L12 Ag₃Au (Pm-3m) | DFT-PBE | density: 12.15 g/cm³ | mean distance to the nearest neighbour: 2.930 Å | lattice constant a: 4.144 Å | mean distance from Au to its 12 nearest neighbours: 2.930 Å | mean distance from Ag to its 12 nearest neighbours: 2.930 Å
Ta2BP (R-3m), neutral Ta vacancy, 28-atom cell, from the pure elements | MACE-MPA-0 (machine-learned potential) | formation energy: 3.77 eV
RuIr (P4/mmm) | DFT (LDA) | density of states within about 0.2 eV of the Fermi level: 0.879 states/eV per atom | mean Fermi velocity: 7.006 10⁵ m/s
monoclinic GaInN₂(010) surface (Cm), 5.0 Å slab | RPBE | ionization energy: 5.17 eV
orthorhombic CN₂Nb₂W(010) surface (Amm2), 4.4 Å slab | DFT-PBEsol | surface energy: 3.24 J/m²
monoclinic ClH₈I₃Li₄O₄ (Pm) | DFT-PBEsol | formation energy: -1.29 eV per atom
rhombohedral AlAsInP(11-20) surface (R3m), 8.1 Å slab | DFT (LDA) | electron affinity: 4.29 eV
tetragonal Mn₂Sb (dimanganese antimonide) (P4/nmm) | DFT-PBEsol (remark: not the ground state) | density of states within about 0.2 eV of the Fermi level: 0.933 states/eV per atom | spin polarisation near the Fermi level: -6.90 % | largest spin moment on one atom: 2.859 μB; vs measured: ordered moment = 2.13 μB (Cu2Sb type, for Mn, site M(I))
trigonal HfSSe (P-3m1), atomically thin sheet, 1-layer-thick film | DFT (LDA) | ionization energy: 5.88 eV
tetragonal CoCu₂ (I4/mmm) | DFT-PBE | formation energy: 0.12 eV per atom
rhombohedral GeS₂Sb₂Te₂ (R3m), Cl on the Te site (Cl_Te) (6-fold site), 25% Cl-doped | rVV10 | calculated gap between filled and empty levels: 0.000 eV
akimotoite (magnesium metasilicate), (10-11) slab, 3.9 Å slab | DFT (LDA) | mean distance to the nearest neighbour: 1.728 Å | distance between the film's outermost nuclei: 3.180 Å | shortest distance between two atoms: 1.620 Å